PBEsol+DMFT run on L10 AlMn, Fe dopant on an Al site (Fe_Al), 1 in 16 finished: maximum dynamically screened moment of a d shell in the paramagnetic state = 2.557 μ_B, maximum short-time (τ = 0) d-shell moment = 2.970 μ_B
PBEsol+DMFT run on monoclinic In2Ni2Ca (C2/m, #12) finished: maximum dynamically screened moment of a d shell in the paramagnetic state = 0.079 μ_B, maximum short-time (τ = 0) d-shell moment = 0.947 μ_B, QP mass enhancement = 1.282
PBEsol+DMFT run on RuSn (Cmmm) finished: maximum dynamically screened moment of a d shell in the paramagnetic state = 0.367 μ_B, maximum short-time (τ = 0) d-shell moment = 1.500 μ_B, QP mass enhancement = 1.429
PBEsol+DMFT run on Co5Pt2 (C2/m) finished: maximum dynamically screened moment of a d shell in the paramagnetic state = 1.101 μ_B, maximum short-time (τ = 0) d-shell moment = 1.739 μ_B, QP mass enhancement = 2.761
PBEsol+DMFT run on tetragonal FeHgC4N4S4 (I-4, #82) finished: maximum dynamically screened moment of a d shell in the paramagnetic state = 3.644 μ_B, maximum short-time (τ = 0) d-shell moment = 3.707 μ_B
PBEsol+DMFT run on Fe3Co2 (P4/mmm), (110) surface, 5.9 Å film finished: maximum dynamically screened moment of a d shell in the paramagnetic state = 2.629 μ_B, maximum short-time (τ = 0) d-shell moment = 2.812 μ_B
PBEsol+DMFT run on orthorhombic Co2Hf5Sb (Fmmm, #69), neutral vacancy on the Sb sublattice (V_Sb), 32-atom cell finished: maximum dynamically screened moment of a d shell in the paramagnetic state = 0.107 μ_B, maximum short-time (τ = 0) d-shell moment = 1.460 μ_B
PBEsol+DMFT run on C54 Al2Ru, Ti dopant on a Ru site (Ti_Ru), 1 in 8 finished: maximum dynamically screened moment of a d shell in the paramagnetic state = 0.916 μ_B, maximum short-time (τ = 0) d-shell moment = 1.832 μ_B
PBEsol+DMFT run on trigonal NbRb2F6 (P-3m1, #164), O dopant on a F site (O_F), 1 in 18 finished: maximum dynamically screened moment of a d shell in the paramagnetic state = 0.021 μ_B, maximum short-time (τ = 0) d-shell moment = 1.233 μ_B
PBEsol+DMFT run on CaF2 (Fm-3m), Nb substituting for Ca, 1 in 8 finished: maximum dynamically screened moment of a d shell in the paramagnetic state = 0.999 μ_B, maximum short-time (τ = 0) d-shell moment = 1.083 μ_B
PBEsol+DMFT run on triclinic H4MnPO5F (P-1, #2), neutral vacancy on the H sublattice (V_H) (site 2 of 4), 24-atom cell finished: maximum dynamically screened moment of a d shell in the paramagnetic state = 4.863 μ_B, maximum short-time (τ = 0) d-shell moment = 4.877 μ_B
PBEsol+DMFT run on NiS2, Ir dopant on a Ni site (Ir_Ni) in a sheet, 1 in 8 finished: maximum dynamically screened moment of a d shell in the paramagnetic state = 0.077 μ_B, maximum short-time (τ = 0) d-shell moment = 0.971 μ_B
PBEsol+DMFT run on Cu3Au-type Ir3V, Mg dopant on a vanadium site (Mg_V), 1 in 8 finished: maximum dynamically screened moment of a d shell in the paramagnetic state = 0.095 μ_B, maximum short-time (τ = 0) d-shell moment = 1.821 μ_B
PBEsol+DMFT run on V2NbMoS8 (Imm2), Hf substituting for V, 1 in 4 finished: maximum dynamically screened moment of a d shell in the paramagnetic state = 0.727 μ_B, maximum short-time (τ = 0) d-shell moment = 1.869 μ_B
PBEsol+DMFT run on Fe3Ge (Fm-3m), Pt substituting for Fe (next to 8 Fe), 16.7% Pt finished: maximum dynamically screened moment of a d shell in the paramagnetic state = 1.543 μ_B, maximum short-time (τ = 0) d-shell moment = 2.223 μ_B
PBEsol+DMFT run on tetragonal Ni2PtCo (P4/mmm, #123) finished: maximum dynamically screened moment of a d shell in the paramagnetic state = 1.378 μ_B, maximum short-time (τ = 0) d-shell moment = 1.809 μ_B
PBEsol+DMFT run on Ni4ZnAl (C2/m) finished: maximum dynamically screened moment of a d shell in the paramagnetic state = 0.111 μ_B, maximum short-time (τ = 0) d-shell moment = 0.970 μ_B, QP mass enhancement = 1.514
PBEsol+DMFT run on orthorhombic Al2Mo (Cmcm, #63) finished: maximum dynamically screened moment of a d shell in the paramagnetic state = 0.063 μ_B, maximum short-time (τ = 0) d-shell moment = 1.688 μ_B, QP mass enhancement = 1.113
PBEsol+DMFT run on rock-salt VN (Fm-3m) finished: maximum dynamically screened moment of a d shell in the paramagnetic state = 0.384 μ_B, maximum short-time (τ = 0) d-shell moment = 1.776 μ_B, QP mass enhancement = 1.550
PBEsol+DMFT run on orthorhombic V2PbBa3O8 (Amm2, #38) finished: maximum dynamically screened moment of a d shell in the paramagnetic state = 0.985 μ_B, maximum short-time (τ = 0) d-shell moment = 1.596 μ_B
PBEsol+DMFT run on CsCl-type InPd, Fe dopant on a Pd site (Fe_Pd), 1 in 16 finished: maximum dynamically screened moment of a d shell in the paramagnetic state = 2.165 μ_B, maximum short-time (τ = 0) d-shell moment = 2.442 μ_B
PBEsol+DMFT run on CuHgCo2S4 (P2/m) finished: maximum dynamically screened moment of a d shell in the paramagnetic state = 0.257 μ_B, maximum short-time (τ = 0) d-shell moment = 1.336 μ_B, QP mass enhancement = 1.338
PBEsol+DMFT run on tetragonal RuTiBa2O6 (P4/mmm, #123) finished: maximum dynamically screened moment of a d shell in the paramagnetic state = 0.928 μ_B, maximum short-time (τ = 0) d-shell moment = 1.754 μ_B
PBEsol+DMFT run on Ti2TaSiGe5 (C2) finished: maximum dynamically screened moment of a d shell in the paramagnetic state = 0.067 μ_B, maximum short-time (τ = 0) d-shell moment = 1.631 μ_B, QP mass enhancement = 1.080
PBEsol+DMFT run on monoclinic Cr2TiTe6 (C2/m, #12) finished: maximum dynamically screened moment of a d shell in the paramagnetic state = 3.196 μ_B, maximum short-time (τ = 0) d-shell moment = 3.449 μ_B
PBEsol+DMFT run on tetragonal CoCrTi2 (P4/mmm, #123), (110) surface plane, 4.2 Å film finished: maximum dynamically screened moment of a d shell in the paramagnetic state = 0.598 μ_B, maximum short-time (τ = 0) d-shell moment = 2.136 μ_B, QP mass enhancement = 1.395
PBEsol+DMFT run on FeCu2Al4 (R-3m), (0001) surface, 19.7 Å film finished: maximum dynamically screened moment of a d shell in the paramagnetic state = 0.619 μ_B, maximum short-time (τ = 0) d-shell moment = 1.696 μ_B, QP mass enhancement = 1.526
PBEsol+DMFT run on tetragonal AuRhMn2Sb2 (P-4m2, #115) finished: maximum dynamically screened moment of a d shell in the paramagnetic state = 3.899 μ_B, maximum short-time (τ = 0) d-shell moment = 3.993 μ_B
PBEsol+DMFT run on NiVO4 (Imma) finished: maximum dynamically screened moment of a d shell in the paramagnetic state = 0.930 μ_B, maximum short-time (τ = 0) d-shell moment = 1.430 μ_B
PBEsol+DMFT run on cubic Fe4VTa (F-43m, #216) finished: maximum dynamically screened moment of a d shell in the paramagnetic state = 0.563 μ_B, maximum short-time (τ = 0) d-shell moment = 1.959 μ_B
PBEsol+DMFT run on Heusler AlCo2Ti, Y dopant on a Ti site (Y_Ti), 1 in 8 finished: maximum dynamically screened moment of a d shell in the paramagnetic state = 0.341 μ_B, maximum short-time (τ = 0) d-shell moment = 1.584 μ_B
PBEsol+DMFT run on rhombohedral GaFe (R-3m, #166) finished: maximum dynamically screened moment of a d shell in the paramagnetic state = 1.430 μ_B, maximum short-time (τ = 0) d-shell moment = 2.127 μ_B